{"compound": "lakargiite (calcium zirconate)", "system": "(140) surface plane", "method": "r2SCAN meta-GGA", "surface energy [J/m²]": 1.44}
{"compound": "triclinic Cs₈Au₈CrI₁₅Br₈", "space_group": "P1", "method": "r2SCAN+rVV10", "energy of formation [eV per atom]": -0.88}
{"compound": "monoclinic Sc₆GeTe₅", "space_group": "C2/m", "method": "r2SCAN meta-GGA", "bulk modulus [GPa]": 65}
{"compound": "orthorhombic ScRh₄Si₂", "space_group": "Pnma", "method": "r2SCAN meta-GGA", "net moment [μB per atom]": 0.00}
{"compound": "AgAl3As2Te2", "space_group": "Pm", "method": "r2SCAN+rVV10", "calculated band gap [eV]": 0.83}
{"compound": "orthorhombic Y₂ZnS₄", "space_group": "Pnma", "method": "DD-RSH-CAM with spin-orbit coupling", "calculated band gap [eV]": 3.95}
{"compound": "tetragonal La₂Pd₄GaGe₃", "space_group": "P4mm", "system": "(001) surface plane", "method": "r2SCAN meta-GGA", "adsorption energy of whole H2S in r2SCAN [eV]": -0.58}
{"compound": "orthorhombic Ti₂Zn₂In", "space_group": "Cmmm", "method": "r2SCAN meta-GGA", "energy of formation [eV per atom]": -0.24}
{"compound": "tetragonal GeSiS₄", "space_group": "I-4", "method": "r2SCAN meta-GGA", "volume [Å³ per atom]": 23.3}
{"compound": "trigonal SrBi₂O₆", "space_group": "P-31m", "method": "DFT (PBEsol)", "calculated band gap [eV]": 1.31, "experiment": "band gap = 1.93 eV (PbSb2O6 type)"}
{"compound": "anti-bixbyite magnesium nitride", "system": "spin polarization neglected", "method": "r2SCAN+rVV10", "density [g/cm³]": 2.75, "cohesive energy [eV/atom]": 3.97, "experiment": "Mg3N2 (Ia-3): cohesive energy = 442.96 kcal/mol (enthalpy of atomisation at 298.15 K); Mg3N2 (cubic, Ia-3): density = 2.71 g/cm³ (298 K)"}
{"compound": "monoclinic Ag₂CdSiTeSe₃", "space_group": "Cm", "system": "gallium interstitial", "method": "a hydrogen-like model (on r2SCAN+rVV10's band mass)", "remark": "a hydrogen-like estimate", "defect's donor level, below the conduction-band bottom [eV]": 0.02}
{"compound": "WTe16Se7O56", "space_group": "Cm", "method": "HSE06+D3", "density [g/cm³]": 5.06, "energy above competing phases [meV/atom]": 33}
{"compound": "scheelite-type yttrium orthovanadate", "method": "r2SCAN+rVV10", "calculated least direct gap [eV]": 3.17, "experiment": "YVO4 (I41/amd): band gap = 3.7 eV (host lattice of activated phosphor)"}
{"compound": "rhombohedral MnPdF₆", "space_group": "R-3", "method": "r2SCAN+rVV10", "largest atomic moment [μB]": 2.37, "magnetisation [T]": 0.12, "lead of parallel spins over the best other order [meV per magnetic atom]": -27}
{"compound": "Y4TeSe3", "space_group": "P63/mmc", "method": "r2SCAN meta-GGA", "shear modulus [GPa]": 36, "Young's modulus [GPa]": 93}